r2SCAN+rVV10 run on orthorhombic Sc2IrInO8 (space group Cmmm), neutral missing Sc atom (v_Sc), 24-atom cell, from the pure elements finished: formation enthalpy = 13.86 eV
r2SCAN meta-GGA run on Ta2VO6 (space group P42/mnm), C substituting for O (site 1 of 2), 1 in 24 (remark: not the ground state) finished: total magnetic moment per cell = 10 Bohr magnetons, largest on-site spin moment = 2.099 Bohr magnetons
GGA-PBEsol run on Ti4Al5 (space group I4/mmm), neutral Al vacancy (next to 6 Al and 6 Ti), 27-atom cell finished: density of electronic states g(E) within roughly 0.4 eV on either side of the Fermi level = 0.794 states/eV per atom
LDA+U run on trigonal CdCo2F6 (space group P-31m) finished: largest on-site spin moment = 2.748 Bohr magnetons
HSE06 hybrid DFT run on (10-10) hexagonal HfTiGe surface (space group P-62m), 18.2 Å film finished: density of electronic states g(E) within roughly 0.2 eV on either side of the Fermi level = 0.499 states/eV per atom
GGA-PBEsol run on stishovite (SiO2) (space group P42/mnm), neutral O vacancy, 24-atom cell, O-rich finished: formation enthalpy = 6.55 eV
HSE12s run on hexagonal CaMo6Te6 (space group P-6), neutral Te self-interstitial (Te_i), 26-atom cell (remark: doubtful: a hybrid seldom loses a moment, so this one has probably kept a false state from its start) finished: calculated energy gap between occupied and unoccupied states = 0.000 eV, total magnetic moment per cell = 0.000 Bohr magnetons, largest on-site spin moment = 0.882 Bohr magnetons
evGW@r2SCAN run on zinc blende InP (space group F-43m), Y substituting for In (Y_In), 1 in 16 (remark: doubtful: differences from other cells or methods may come from unequal k-meshes, smearings or other settings) finished: calculated largest gap near EF = 1.393 eV, calculated energy gap between occupied and unoccupied states = 1.393 eV [observed: undoped InP (sphalerite, F-43m): band gap 1.35 eV (at Γ)]
r2SCAN+SOC run on C54 TiSi2, Mg substituting for Si (Mg_Si), 1 in 24 (remark: doubtful: it includes the strain energy of another functional's geometry) finished: substitutional energy = 1.58 eV
rVV10+SOC run on tetragonal MnCoTe2 (space group P-4m2) (remark: doubtful) finished: magnetization M = 0.55 Bohr magnetons per atom
GGA-PBEsol run on tetragonal YSc2Al (space group P4/mmm), La substituting for Y (La_Y), 1 in 8 finished: substitutional energy = 0.27 eV
BEEF-vdW run on monoclinic Mo2VSe5Te (space group Cm) (remark: doubtful: it includes the strain energy of another functional's geometry) finished: ΔEf = -0.55 eV per atom